Task: estimate the r²SCAN+U+V result for BiCr3Se6 (C2/m) (element: Cr).
Answer: mean U_LR (r2SCAN) 5.71 eV and mean extended Hubbard parameter V for metal–ligand pairs (r2SCAN, linear response) 0.30 eV

Task: estimate the r²SCAN+rVV10 result for PrO(NO3) (Pcca).
Answer: energy relative to competing phases -58 meV per atom

Task: estimate the Boltzmann equation in r²SCAN result for Na5YO4 (Immm).
Answer: relative coherence contribution to the lattice thermal conductivity at 300 K (BTE, r2SCAN) 9 %, r2SCAN BTE lattice thermal conductivity at 300 K, averaged over x, y and z 4.64 W m-1 K-1, ratio of κL in the most conductive direction to that in the least conductive at 300 K (Boltzmann transport, r²SCAN) 2.08, smallest eigenvalue of the κL tensor at 300 K (r2SCAN-BTE) 3.36 W m-1 K-1, average frequency-normalised phonon linewidth at 300 K (Boltzmann transport, r2SCAN) 3.4 % and r2SCAN lattice thermal conductivity at 300 K for a grain size of 20 nm 2.5 W m-1 K-1

Q: What does DFT-r2SCAN give for ScHfN2 (P4/mmm)?
A: The E_form is -2.11 eV/atom.